Computed values

| formula | system | theory | remark | result |
|---|---|---|---|---|
| HCl on 1 ML H-capped 4H-SiC(0001) (one H atop each top Si) | 1.02 intact molecules per nm² | RPA+rSE@PBEsol//r2SCAN+rVV10 | not checked against measurements | adsorption energy (negative if bound) -0.10 eV |
| electron-induced dipolar dissociation of gaseous TaF$_{3}$Cl into Cl⁻ and TaF$_{3}$⁺ | - | PBE0-D3(BJ)//ωB97X-D3(BJ) | not checked against measurements | thermochemical threshold energy at 0 K 8.82 eV |
| melt-quenched amorphous InGaZnO$_{4}$ (quench rate 270 K/ps) | O atom (bonded to 2 In and 1 Zn; 3.17 Å from the defect) at interstitial H (charge +1; as a hydroxyl; nearest metals Zn at 2.5 Å, Zn at 2.5 Å, In at 2.7 Å, Ga at 3.0 Å and Ga at 3.0 Å) | HSE06 on r2SCAN geometries | such values missed their lab check; a learned potential made the glass | quadrupole coupling C_Q of ¹⁷O 5.48 MHz |
| HfO2/SiO2 on Si(001) (model 2) | Si dangling bond (backed by two Si and one O) (charge +1; 1.0 Å into the Si from the Si/SiO2 interface at the channel's upper face; nearest its centre are Si at 0.0 Å, O at 1.6 Å and Si at 2.3 Å) in a stack | PBEsol on HSE06 geometries | atoms' shifts narrowly missed their lab check; one small model of the interface | initial-state Si 2p binding-energy shift caused by the defect (one atom 3.9 Å from the defect's centre, the lower in value of 2 sorts there) 0.31 eV; initial-state Si 2p binding-energy shift caused by the defect (one atom 3.9 Å from the defect's centre, the higher in value of 2 sorts there) 0.39 eV; initial-state O 1s binding-energy shift caused by the defect (one atom 3.9 Å from the defect's centre) 0.27 eV; initial-state Si 2p binding-energy shift caused by the defect (one atom 4.0 Å from the defect's centre, the lower in value of 2 sorts there) 0.29 eV; initial-state Si 2p binding-energy shift caused by the defect (one atom 4.0 Å from the defect's centre, the higher in value of 2 sorts there) 0.41 eV; initial-state O 1s binding-energy shift caused by the defect (one atom 4.1 Å from the defect's centre) 0.28 eV |